When HCOOH* → HCOO* + H* on Rh(100) is calculated with optB88-vdW//rev-vdW-DF2 (remark: not checked against measurements), the ΔE of reaction with adsorbates at infinite separation is -0.69 eV.
When a P-on-Si substitution complexed with N at an interstitial site (P_Si–N_i) in 4H-CSi (P6_3mc) (4H polytype, charge +1, C1 symmetry, atom: the defect's N, with 1 C and 2 Si as neighbours) is calculated with r²SCAN, the on-site force constant along the stiffest axis (all other atoms fixed) is 53.6 eV/Å², the on-site force constant along the intermediate principal axis (all other atoms fixed) is 41.5 eV/Å² and the on-site IFC (softest axis, other atoms fixed) is 6.34 eV/Å².
When an In atom (neighbours O at 2.12, 2.15 and 2.17 Å; H at 1.78 Å; nearest metal Ga at 3.34 Å; 1.78 Å from the defect) at an O vacancy with one H 2.6 Å away (charge 0; as H on metal; the missing O was bonded to 4 In; the metals nearest to the vacant site are In at 2.1 Å, In at 2.2 Å, In at 2.6 Å, In at 2.7 Å and Ga at 3.6 Å) in amorphous InGaZnO4 of low density (5.53 g/cm³) is calculated with HSE06 on r2SCAN geometries (remark: not checked against measurements; a learned potential made the glass; this method's Ga and In couplings were 30 to 70% too small in two measured radicals; the isotropic part lacks core polarization; this form is never the stable one in HSE06), the ¹¹⁵In hyperfine tensor average (Axx + Ayy + Azz)/3 is 642 MHz, the ¹¹⁵In A-tensor principal value (smallest by absolute value) is 573 MHz, the ¹¹⁵In hyperfine coupling tensor principal component (intermediate in magnitude) is 574 MHz and the principal ¹¹⁵In hyperfine coupling constant of greatest magnitude is 779 MHz.
We ran GGA-PBEsol on Ga/F co-doped BaZrO3 perovskite (1 Ga replacing Zr and 1 F replacing O per 8 f.u.) (most favorable arrangement found, cell and ions relaxed, space group P1, referred to pseudo-cubic axes a ≤ b ≤ c) (remark: not checked against measurements; its symmetry isn't settled) and found that its a is 4.141 Å, its b-axis length is 4.141 Å, its lattice parameter c is 4.193 Å, its volume per f.u. is 71.91 Å³ and its average cation–anion–cation bond angle between linked octahedra is 173.6 degrees.
When an O atom (of a hydroxyl; neighbours Zn at 2.06 Å (which has 4 O), In at 2.08 Å (5 O), Zn at 2.14 Å (5 O); H at 1.037 Å; 1.04 Å from the defect) at interstitial H (charge +1; as a hydroxyl; nearest metals In at 2.4 Å, Zn at 2.4 Å, Zn at 2.5 Å, Zn at 2.6 Å and Zn at 2.7 Å) in In-Ga-Zn oxide (amorphous, 2:1:3 metal atomic ratio) is calculated with LAK with a full core hole on r2SCAN geometries (remark: such values missed their lab check; a learned potential made the glass), the O K-edge onset energy relative to that of the same atom in the defect-free cell is 1.22 eV and the E_centroid(with defect) − E_centroid(without defect) for the same atom's O K-edge absorption is 1.27 eV.
When the reaction Si-Si + HCl → Si-Cl + H-Si of one molecule with one Si-Si bond in silicon-rich amorphous SiN:H containing 13 at.% hydrogen (modeled as Si52N56H16) (one 2.43 Å target bond screened for a low TS, attacked Si coordinated by 3 N and 1 Si, leaving Si coordinated by 1 H, 2 N and 1 Si at 106°, 110° and 117° to the bond) is calculated with transition-state theory on r2SCAN+rVV10 (remark: not checked against measurements; the glass is a bond-switching model; the highest of 2 saddles; the attacked bond doesn't fully break; a higher saddle may lie on the way; no tunnelling or back reaction), the log10 of the pre-exponential factor in s⁻¹ at 900 °C, including the zero-point contribution is 13.0.
When the band of the symmetric C-H stretch of CH3 bonded to Si (3 modes per cell) at the reacting site before the step O-SiMe3* + MgCp2 → O-Mg(C5H5)* + Si(C5H5)Me3 (earlier: SiMe3(NMe2) binds at O-H and loses NMe2 as HNMe2) on α-cristobalite SiO2(101) with 4.9 single silanols per nm² (1.6 nm² cell) is calculated with GGA-PBEsol, the mean length of the bonds involved in the stretch is 1.104 Å.
We ran r²SCAN on Br at an interstitial site (Br_i) in Ni2Si (Pnma) (another low-energy site, Br kicks out an Si and takes its site, Br next to 10 Ni and 1 Si, one Si moved onto an Ni site, host Ni displaced off lattice sites, 0.19 Å from the nearest ideal Si site) (remark: rough, from a coarse k-mesh) and found that its relaxation volume is 27.5 Å³.
We ran r²SCAN on an O atom (bonded to 1 In and 3 Zn; to 1 In and 2 Zn without the defect; 3.99 Å from the defect) at interstitial H (charge +1; as a hydroxyl; nearest metals Zn at 2.4 Å, Zn at 2.5 Å, Zn at 2.5 Å, Zn at 2.7 Å and In at 3.2 Å) in In-Ga-Zn oxide (amorphous, 1:1:4 metal atomic ratio) (remark: not checked against measurements; a learned potential made the glass; without the cell's charged background, about 0.2 eV higher per unit of positive charge; with the core hole its sign may differ) and found that its initial-state O 1s binding energy relative to the average for oxygen in the defect-free film is -0.07 eV and its O 1s binding energy shift without final-state effects, relative to the same atom in the absence of the defect is 0.16 eV.
We ran r2SCAN ΔSCF on a Ga-on-Al substitution complexed with a Sc-on-Al substitution (Ga_Al–Sc_Al) in wurtzite AlN (charge 0, atom: Ga with 4 N at 1.93 to 1.95 Å, part of the defect) (remark: such values missed their lab check, which had only other elements) and found that its Ga 2p core-level binding energy shift relative to substitutional Ga on the Al site in charge state 0 is -0.01 eV, its initial-state component of the Ga 2p XPS chemical shift, referenced to gallium substituting for aluminum in the 0 charge state is 0.02 eV and its final-state contribution to the Ga 2p core-level shift relative to Ga on the Al site in charge state 0 is -0.03 eV.
We ran r2SCAN+rVV10//rev-vdW-DF2 on CH3O adsorbed on Mo(110) with an O precoverage of 10.7 nm⁻² (supercell area of 1.12 nm²) (remark: the same calculation in rev-vdW-DF2 missed its lab check on clean surfaces; the layer rearranges into a lower form than its reference; the layer has a lower arrangement that the search missed) and found that its ΔE_form with CH4, H2O and H2 gases as the energy reference is -0.74 eV and its adsorption energy penalty vs. the clean surface (positive = weaker binding) is -0.18 eV.
We ran r²SCAN on vacancy-assisted In migration in MoN (Pnma) (substituting for Mo, with an Mo vacancy partner, cell setting b < c < a) (remark: not checked against measurements; the perfect host can distort, which makes this less sure; a structure wasn't relaxed in its final electronic state) and found that its impurity–vacancy binding energy (positive if attractive) is 1.00 eV.
When the band of the antisymmetric C-H stretch of CH2 bonded to two C (mixed with the antisymmetric C-H stretch of CH2 bonded to C and Si; one mode per cell) at the reacting site after the step O-H* + Si(nPr)Cl3 → O-Si(nPr)Cl2* + HCl on hydroxylated monoclinic HfO2(-111) slab carrying 2.3 bridging and 2.3 terminal OH groups per square nanometer (1.3 nm² surface cell) is calculated with r2SCAN+rVV10 (remark: such values missed their lab check in r2SCAN+rVV10; the product may have lower forms), the harmonic vibrational wavenumber ν̃ is 3041 cm⁻¹, the fundamental frequency in the Morse oscillator model is 2911 cm⁻¹ and the harmonic frequency of the deuterated isotopologue (D replacing H) is 2253 cm⁻¹.
When the reaction Al(CH3)2(Cp)* → Al(CH3)2* + (Cp)* on Al/Cu-terminated θ-CuAl2(101) is calculated with RPBE//rev-vdW-DF2, the activation barrier relative to the adsorbed reactant is 0.31 eV and the transition-state level on the energy profile, with the gas-phase reactant as zero is 0.27 eV.
We ran HSE06 on a N-on-O substitution complexed with H at an interstitial site (N_O–H_i) in hexagonal GeO2 (charge +1, spin 1/2, about C1 symmetry, nucleus: O with 2 Ge at 1.74 to 1.75 Å, 3.28 Å from the atom with the most spin) and found that its ¹⁷O A_iso is -2.03 MHz, its ¹⁷O anisotropic HFCC A_aniso (A∥ = A_iso + 2A_aniso) is -1.13 MHz, its electric quadrupole interaction constant eQV_zz/h of O-17 is -7.40 MHz, its asymmetry parameter η is 0.64, its net unpaired spin inside the atomic Voronoi polyhedron is 0.005 electrons and its p-projected spin magnetization within the atom's PAW sphere is 0.004 electrons.
When a Ti atom (in ClHOTi; bonded to O and Cl, and to 2 O of the surface) of the adsorbed product of the step (O)2TiCl2* + H2O → (O)2TiCl(OH)* + HCl (earlier: TiCl4 binds at O-H and loses Cl as HCl, then the grafted group loses Cl as HCl to another O-H) on surface-hydroxylated anatase TiO2(001) (4.7 OH_t/nm²) (adsorbed at an areal density of 0.78/nm²) is calculated with r2SCAN ΔSCF on r2SCAN+rVV10 geometries (remark: not checked against measurements; the real surface's full reconstruction is left out; the product may have lower forms; less sure for a transition metal in a compound), the titanium 2p3/2 core-electron binding energy shift (ΔCEBE) from Ti bonded to 4 Cl in gaseous TiCl4 is -1.92 eV, the initial-state component of the Ti 2p3/2 binding energy shift with respect to Ti coordinated by 4 Cl atoms in gaseous TiCl4 is -0.99 eV and the core-hole screening part of the Ti 2p3/2 CLS relative to Ti coordinated to 4 Cl in an isolated TiCl4 molecule is -0.93 eV.
We ran harmonic transition-state theory on rev-vdW-DF2 on Si3H8* dissociation into SiH3SiHSiH3* and H* on Si-terminated Mo3Si(110) with 17.0 preadsorbed O atoms per nm² (supercell area of 1.35 nm²) (remark: this method missed its lab check on clean surfaces' barriers; the surface itself rearranges; the layer rearranges into a lower form than its reference; an adsorbed state may be short-lived; it may split as it lands; the layer has a lower arrangement that the search missed; the saddle has no imaginary mode on a rigid slab; counts from the reactant's rearranged layer; the top may be too high, as its layer is in a higher form than the reactant's; the search may have missed a lower arrangement of the layer; may include a further rebuilding of the surface; may be too fast, as any rise to the separated fragments isn't counted) and found that its log10(kf/s⁻¹) at 200 °C is -3.4, its log10(kf/s⁻¹) at 300 °C is -0.7 and its log10(kf/s⁻¹) at 400 °C is 1.2.
When a surface Al atom (bonded to 8 Al, and to Pt of the adsorbate; level with the adsorbate-free surface's top heavy atom) beside reacted Pt(MeCp)Me3 (split into C3H9Pt (on Al) and C6H7 (on Al)) on adsorbate-free Al(111) (adsorbed at an areal density of 0.91/nm²) is calculated with RPBE ΔSCF on r2SCAN+rVV10 geometries (remark: its lab check passed, but had no case like this; other products may be lower), the BE(Al 2p3/2) relative to the Fermi edge with single-line experimental calibration is 72.84 eV and the Al 2p3/2 relative binding energy (substrate line set to zero) is 0.19 eV.
When HF attack in aqueous solution that breaks the Si–Si bond of SiH2-Si on a (100)-type edge of a ten-atom silicon cage passivated with hydrogen (extra explicit waters: 3, etchant: 1 M, mechanism: associative) is calculated with LC-ωPBE-D3(BJ)/SMD//B3LYP-D4 (remark: this method missed its lab check; the change with temperature is unreliable; rough, as its top isn't a saddle), the log10 of the per-bond transition state theory rate in s⁻¹ at 80 °C in 1 M etchant is -4.6.
When an added F atom (bonded to 1 Ge at 1.72 Å; 0.9 Å into the amorphous HfO2 from the interface) at a Ge dangling bond (backed by two Ge and one O) with added F (charge 0; 0.2 Å into the amorphous HfO2 from the interface) in a stack of HfO2-on-germanium system with (001) substrate orientation is calculated with PBEsol ΔSCF on HSE06 geometries (remark: atoms' shifts narrowly missed their lab check; one small model of the interface), the F 1s BE (vs. Ge VBM, calibrated to one measured peak) is 684.59 eV.
When an O atom (bonded to 3 In and 1 Zn; to 2 In and 1 Zn without the defect; 3.17 Å from the defect) at an O vacancy holding one H (charge -1; as H on metal; the missing O was bonded to 1 In, 2 Ga and 1 Zn; nearest metals Ga at 1.6 Å, Ga at 1.8 Å, Zn at 2.5 Å, In at 2.8 Å and Ga at 3.3 Å) in In-Ga-Zn oxide (amorphous, 2:3:1 metal atomic ratio) is calculated with r²SCAN (remark: not checked against measurements; a learned potential made the glass; metals trap two of the electrons, and in HSE06 such forms are almost never as stable as charge +1; without the cell's charged background, about 0.2 eV higher per unit of positive charge; with the core hole its sign may differ), the initial-state O 1s binding energy relative to the average for oxygen in the defect-free film is 0.12 eV and the O 1s binding energy shift without final-state effects, relative to the same atom in the absence of the defect is 0.25 eV.
When the reaction Sr* + 2 F* + 2 CO(g) → Sr vacancy + SrF2(CO)2(g) at a top Sr atom (originally bonded to 7 F) on SrF2(111) (1.29 nm² cell) is calculated with ωB97M-V//r2SCAN+rVV10 (remark: not checked against measurements), the overall energy of reaction per atom etched is 6.33 eV.
When a Ga atom (bonded to 5 O; to 4 O without the defect; 3.72 Å from the defect) at interstitial H (charge -1; as H on metal; nearest metals Ga at 1.5 Å, Ga at 2.6 Å, Ga at 3.4 Å, Ga at 3.4 Å and Ga at 3.5 Å) in Ga2O3 in the amorphous state is calculated with LAK on r2SCAN geometries (remark: such values missed their lab check; a learned potential made the glass; usually not the lowest form at this charge), the quadrupole interaction constant C_Q of the ⁷¹Ga nucleus is 19.8 MHz.
When a C atom (bonded to 3 H and Pt; one of 3 alike) of intact adsorbed Pt(MeCp)Me3 on a-Al2O3 (7.2 F/nm²) (adsorbed at an areal density of 0.90/nm²) is calculated with r2SCAN+rVV10 (remark: one small patch, and a learned potential made the glass; the surface is metastable, as it has a lower form), the C-H bond distance is 1.09 Å, the C-Pt bond distance is 2.05 Å and the height h above the top non-H atom of the adsorbate-free slab is 3.7 Å.
When an O atom (of a hydroxyl; neighbours Ga at 1.88 Å (which has 5 O), Ga at 1.88 Å (5 O); H at 0.977 Å; 0.98 Å from the defect) at interstitial H (charge -1; as a hydroxyl; nearest metals Ga at 2.4 Å, Ga at 2.4 Å, Ga at 2.5 Å, In at 2.6 Å and Ga at 3.1 Å) in amorphous indium gallium oxide with an atomic In:Ga ratio of 1:2 is calculated with r2SCAN ΔSCF (remark: a learned potential made the glass; metals trap two of the electrons, and in HSE06 such forms are almost never as stable as charge +1; includes a lasting rearrangement of the glass; without the cell's charged background, about 0.2 eV higher per unit of positive charge), the O 1s XPS binding energy shift vs. the mean over O atoms in the defect-free film is 0.80 eV.
We ran r2SCAN with semicore states on an O atom (bonded to 4 Zn at 1.97 to 1.99 Å) in amorphous In-Zn oxide (In:Zn = 1:5) (defect-free, quenched sample 3) (remark: such values missed their lab check; a learned potential made the glass) and found that its C_Q(¹⁷O) is 1.11 MHz.
We ran r2SCAN-D4/SMD//B3LYP-D4 on Si–N bond cleavage in the silicon nitride cluster model Si(NH2)(OH)2-NH2 by HF with HCl in aqueous solution (associative mechanism, not the lowest pathway located, 3 additional explicit waters, preformed etchant complex at 1 mol/L) (remark: this method missed its lab check; ωB97M-V's Si-N barriers are far below those from measured etch rates) and found that its maximum Gibbs energy rise from the reactants or any minimum to a later transition state at 25 °C is 46.8 kJ mol⁻¹.
When a surface Co atom (bonded to 9 Co, and to N of the adsorbate; 0.1 Å above the adsorbate-free surface's top heavy atom) beside the adsorbed product of the step NH3 → NH2* + H* (NH3 dissociates at a bond to H) on adsorbate-free Co(0001) (adsorbed at an areal density of 1.19/nm²) is calculated with r2SCAN+rVV10 (remark: the product may have lower forms), the minimum bond distance r_min(Co–Co) is 2.44 Å, the length of the longest cobalt–cobalt bond is 2.53 Å and the Co–N bond length to the adsorbate is 1.94 Å.
When C on In's site at the In core of the 30° Shockley partial in InP (F-43m) (Burgers vector 1/6⟨112⟩, line along ⟨110⟩, glide plane (111), core structure: glide set, with its core atoms paired along the line, one defect per 16.7 Å of line) is calculated with r²SCAN (remark: this method missed its lab check in Si; includes the potential of a charged line, which depends on the cell), the Eb to the dislocation (q = +1, Eb > 0 attractive) is 1.68 eV.
When the reaction CF3C(O)2CC(CF3)O* → CF3C(O)CC(CF3)O* + O* on Ir(100) is calculated with rev-vdW-DF2 (remark: not checked against measurements), the ΔE of reaction with adsorbates at infinite separation is -0.58 eV.
When the gas-phase protolysis SiBr4 + CH3C(O)OH → SiBr3OC(CH3)(O) + HBr is calculated with r2SCAN-D4//ωB97X-D3(BJ) (remark: the same calculation in ωB97M-V missed its lab check on activation energies; part of the path wasn't followed, so the barrier may be higher), the 298 K activation enthalpy for the singlet channel measured from the separated-reactant asymptote is 42.9 kJ mol⁻¹.
When a C atom (in C16H40N4Ta, which has no bond to the surface; bonded to 3 H and C; one of 9 alike) of reacted Ta(NtBu)(NEt2)3 (turned into C16H40N4Ta (with H from the slab, with no bond to the surface)) on β-Si3N4(0001) with 6.0 OH and 6.0 NH per nm² (coverage 0.67 per nm²) is calculated with r2SCAN ΔSCF on r2SCAN+rVV10 geometries (remark: its lab check passed, but had no case like this; the surface is metastable, as it has a lower form; other products may be lower), the EB(C 1s) (adsorbate-free surface E_vac = 0, calibrated to one experimental line) is 290.81 eV.